Computed values

At the r2SCAN+rVV10 level, the etch step *ZrF4 + *O + HF(g) + H2O(g) → *ZrF4-F + *O-H + H2O(g) (HF splitting its H-F bond over ZrF4 and O, with H2O as the proton's relay) on fluorinated monoclinic ZrO2(-111), with 18.0 F per nm² (at a site with one Zr that starts bonded to O at 1.97, O at 1.99, O at 2.24, F at 2.02, F at 2.07, F at 2.16 and F at 2.36 Å, 1.33 nm² cell) (remark: the surface is metastable, as it has a lower form) shows an E<sub>HOMO</sub> (slab, before reaction, vs. vacuum) of -9.62 eV, a pre-reaction lowest unoccupied energy level of the slab with respect to vacuum of -4.91 eV, an E<sub>HOMO</sub> of the reacted slab (E<sub>vac</sub> = 0, any gas product removed) of -9.72 eV and a position of the slab's lowest empty electronic level after the step and loss of any gaseous product (vacuum level set to zero) of -5.11 eV. According to r2SCAN+rVV10, the etch step (*O)3SiF + HF(g) + H2O(g) → (*O)2SiF2 + *OH + H2O(g) (HF breaking the Si-O back bond, with H2O as the proton's relay) on amorphous SiO2 with 1.4 free OH per nm² (at the Si that starts bonded to F at 1.58, O at 1.62, O at 1.64 and O at 1.66 Å, whose 1.66 Å bond breaks, 1.45 nm² cell) (remark: one patch of a glass that a learned potential made; one site of one small amorphous model; other bonds change too; the surface is metastable, as it has a lower form) has an E<sub>HOMO</sub> of the reacted slab (E<sub>vac</sub> = 0, any gas product removed) of -7.67 eV, a position of the slab's lowest empty electronic level after the step and loss of any gaseous product (vacuum level set to zero) of -1.94 eV and an outward surface dipole change per cell from before to after the step, with any gas-phase product removed of 0.01 e Å. According to r2SCAN+rVV10, an inhibitor layer of butanethiol (bound by BuSH + NH2* → C4H9S* + NH3) on aminated (001) facet of monoclinic HfO<sub>2</sub> with bridge sites occupied by NH<sub>2</sub> at 3.8 groups/nm² and OH at 3.8 groups/nm² (1.06 nm² supercell, coverage of 0.9 molecules/nm²) (remark: the slab has a lower form) has a slab E<sub>HOMO</sub> (vacuum level = 0) of -5.74 eV and a conduction-band edge of the slab with respect to the vacuum level of -2.08 eV. At the r2SCAN+rVV10 level, NH<sub>2</sub>- and H-passivated Si(100)-(2×1) with one of each on every dimer and the NH<sub>2</sub> groups lined up on a single side of the row (lateral cell area: 1.18 nm²) shows a slab E<sub>HOMO</sub> (vacuum level = 0) of -4.52 eV and a conduction-band edge of the slab with respect to the vacuum level of -3.01 eV.